An In atom (bonded to 5 O at 2.10 to 2.28 Å) in amorphous oxide of In and Zn in the atomic ratio 2:1 (defect-free, quenched sample 1) was studied in LAK on r²SCAN geometries (remark: such values missed their lab check, which had only other elements; a learned potential made the glass), where its ¹¹⁵In NQCC (C_Q) equals 287 MHz.
An In atom (bonded to 5 O at 2.05 to 2.21 Å) in a-In–Ga–Zn–O with cation ratio In:Ga:Zn = 2:1:3 (defect-free, quenched sample 1) was studied in LAK on r²SCAN geometries (remark: such values missed their lab check, which had only other elements; a learned potential made the glass; the sign means little, as η is near 1), where its ¹¹⁵In NQCC (C_Q) equals 276 MHz.
Within HSE06 on r²SCAN geometries, an In atom (bonded to 6 O; 3.56 Å from the defect) at interstitial H (charge -1; as H on metal; nearest metals Zn at 1.7 Å, In at 1.9 Å, Zn at 2.4 Å, In at 3.1 Å and Ga at 3.5 Å) in a-InGaZnO4 (remark: such values missed their lab check, which had only other elements; a learned potential made the glass; usually not the lowest form at this charge; the sign means little, as η is near 1) is found to have a ¹¹⁵In NQCC (C_Q) of -160 MHz.
An In atom (bonded to 5 O and 1 H; to 6 O without the defect; 1.92 Å from the defect) at an O vacancy holding two H (charge +2; as one H on metal and a hydroxyl; the missing O was bonded to 2 In, 1 Ga and 1 Zn; nearest metals Ga at 1.8 Å, In at 2.2 Å, Zn at 2.5 Å, In at 2.5 Å and In at 3.6 Å) in a-In–Ga–Zn–O with cation ratio In:Ga:Zn = 2:3:1 was studied in r2SCAN meta-GGA (remark: such values missed their lab check, which had only other elements; a learned potential made the glass; the sign means little, as η is near 1), where its ¹¹⁵In NQCC (C_Q) equals 171 MHz and its η_Q equals 0.99.
Within r2SCAN meta-GGA, an In atom (bonded to 6 O at 2.08 to 2.33 Å) in amorphous In-Ga oxide (In:Ga = 1:1) (defect-free, quenched sample 4) (remark: such values missed their lab check, which had only other elements; a learned potential made the glass) is found to have a ¹¹⁵In NQCC (C_Q) of -166 MHz and a η_Q of 0.76.
Within r²SCAN with semicore states, an In atom (bonded to 6 O at 2.07 to 2.35 Å) in a-In–Ga–Zn–O with cation ratio In:Ga:Zn = 4:2:3 (defect-free, quenched sample 1) (remark: such values missed their lab check, which had only other elements; a learned potential made the glass) is found to have a ¹¹⁵In NQCC (C_Q) of -307 MHz.
An In atom (bonded to 6 O; 2.99 Å from the defect) at interstitial H (charge +1; as a hydroxyl; nearest metals In at 2.4 Å, In at 2.5 Å, Ga at 2.6 Å, In at 2.8 Å and In at 3.0 Å) in a-In–Ga–Zn–O with cation ratio In:Ga:Zn = 2:1:1 was studied in r2SCAN meta-GGA (remark: such values missed their lab check, which had only other elements; a learned potential made the glass), where its ¹¹⁵In NQCC (C_Q) equals -176 MHz and its η_Q equals 0.60.
An In atom (bonded to 5 O; 3.58 Å from the defect) at an O vacancy holding one H (charge -1; as H on metal; the missing O was bonded to 2 In, 1 Ga and 1 Zn; nearest metals Zn at 1.9 Å, Ga at 2.0 Å, In at 2.1 Å, In at 2.4 Å and Ga at 3.4 Å) in a-In–Ga–Zn–O with cation ratio In:Ga:Zn = 3:1:2 was studied in r2SCAN meta-GGA (remark: such values missed their lab check, which had only other elements; a learned potential made the glass; it may ionize in a larger cell; metals trap two of the electrons, and in HSE06 such forms are almost never as stable as charge +1), where its ¹¹⁵In NQCC (C_Q) equals -176 MHz and its η_Q equals 0.44.
Within HSE06 on r²SCAN geometries, an In atom (bonded to 6 O; 3.88 Å from the defect) at interstitial H (charge -1; as H on metal; nearest metals Zn at 1.7 Å, Zn at 1.7 Å, Zn at 2.7 Å, In at 2.9 Å and Zn at 3.0 Å) in a-In–Ga–Zn–O with cation ratio In:Ga:Zn = 1:1:2 (remark: such values missed their lab check, which had only other elements; a learned potential made the glass; usually not the lowest form at this charge) is found to have a ¹¹⁵In NQCC (C_Q) of 243 MHz.
An In atom (bonded to 5 O; 3.50 Å from the defect) at an O vacancy holding one H (charge +1; as H on metal; the missing O was bonded to 1 In and 2 Ga; nearest metals Ga at 2.1 Å, In at 2.3 Å, Ga at 2.7 Å, Ga at 3.3 Å and In at 3.5 Å) in amorphous oxide of In and Ga in the atomic ratio 3:1 was studied in r2SCAN meta-GGA (remark: such values missed their lab check, which had only other elements; a learned potential made the glass), where its ¹¹⁵In NQCC (C_Q) equals -197 MHz and its η_Q equals 0.58.
An In atom (bonded to 5 O; 2.79 Å from the defect) at interstitial H (charge -1; as H on metal; nearest metals In at 1.8 Å, In at 2.2 Å, In at 2.8 Å, In at 3.4 Å and In at 3.5 Å) in amorphous In2O3 was studied in HSE06 on r²SCAN geometries (remark: such values missed their lab check, which had only other elements; a learned potential made the glass; usually not the lowest form at this charge), where its ¹¹⁵In NQCC (C_Q) equals 159 MHz.
An In atom (bonded to 6 O at 2.12 to 2.57 Å) in amorphous In-Zn oxide (In:Zn = 1:1) (defect-free, quenched sample 3) was studied in LAK on r²SCAN geometries (remark: such values missed their lab check, which had only other elements; a learned potential made the glass), where its ¹¹⁵In NQCC (C_Q) equals -215 MHz.